{"compound": "an N dangling bond (backed by two Si and one Ga) with added F near the interface of Si3N4 on the polar faces of Al0.25Ga0.75N", "system": "1.1 Å into the amorphous Si3N4 from interface 1, the metal face, (0001), of Al0.25Ga0.75N against Si3N4", "method": "DFT (r2SCAN)", "remark": "one site in one model; the site was built around H, so may be tight; a lower structure may be missing; the passivant doesn't stay bonded at the defect; the defect moves or rebonds away from this site; not checked against measurements", "binding energy (positive if bound) relative to interstitial F 4.7 Å into the amorphous Si3N4 (Fermi level at mid-gap of Al0.25Ga0.75N) [eV]": -1.81, "binding energy (positive if bound) relative to interstitial F 4.7 Å into the amorphous Si3N4 (Fermi level at the CBM of Al0.25Ga0.75N) [eV]": -2.34}
{"compound": "N vacancy plus F close to the interface between Si3N4 and a polar face of GaN", "system": "5.1 Å from the Ga-face GaN (0001) interface (interface 1) into the amorphous Si3N4", "method": "DFT (r2SCAN)", "remark": "one site in one model; includes a wider rearrangement of the stack; not checked against measurements", "binding energy (positive if bound) relative to interstitial F 4.7 Å into the amorphous Si3N4 (Fermi level at mid-gap of GaN) [eV]": 0.90, "binding energy (positive if bound) relative to interstitial F 4.7 Å into the amorphous Si3N4 (Fermi level at the CBM of GaN) [eV]": -1.94}